DFT results

C substituting for N in indium nitride (chemical potentials referenced to the elemental phases) was studied in rev-vdW-DF2 with HSE06 band edges (remark: an unsure finite-size correction; not checked against measurements), where its E_form (E_F at midgap) equals 3.28 eV and its favoured charge state with the Fermi energy at the middle of the band gap equals 0.00 e.
YRhB4 in Pbam (r2SCAN structure, axes c < a < b) was studied in PBEsol + Boltzmann transport with a constant relaxation time (remark: the same calculation in r2SCAN missed its lab check on Hall coefficients for a constant mean free path; the mean Hall coefficient's sign depends on the scattering that is assumed), where its ordinary R_H at 295 K (H ∥ a, low-field limit, negative if electron-like) equals 2.48 ×10⁻¹⁰ m³/C, its weak-field ordinary Hall coefficient at 295 K with the magnetic field along the b axis equals 5.30 ×10⁻¹⁰ m³/C, its initial slope dρ_H/dB of the ordinary Hall resistivity at 295 K for B ∥ c (negative if electron-like) equals -5.27 ×10⁻¹⁰ m³/C and its direction-averaged ordinary low-field Hall coefficient R_H at 295 K (negative for electrons) equals 0.841 ×10⁻¹⁰ m³/C.
Within r²SCAN+rVV10 on r²SCAN geometries, an Ru atom inserted into amorphous Si2N2O (q = 0, average of the lowest-energy sites of the cells) (remark: not checked against measurements; a learned potential made the glass; the guest binds to a flaw of the glass in some cells; the glass settled further in some cells) is found to have an insertion energy relative to bulk Ru of 2.53 eV and a solution energy relative to a free Ru atom of -4.14 eV.
Within transition-state theory on HSE06-D3(BJ)//r²SCAN+rVV10, GeH4 adsorbed on SiOCH, modeled as methylated amorphous SiO2 with 2.8 Si-CH3 and 1.4 OH per nm² (A = 1.45 nm² per cell) (remark: not checked against measurements; one patch of a glass that a learned potential made; the slab may have a lower form) is found to have a molecular desorption activation energy from the local Arrhenius slope at 250 °C of 0.29 eV, a log10[k_des,mol (s⁻¹)] at 150 °C of 10.4, a log10[k_des,mol (s⁻¹)] at 250 °C of 11.1, a log10[k_des,mol (s⁻¹)] at 350 °C of 11.5 and a log10[k_des,mol (s⁻¹)] at 450 °C of 11.8.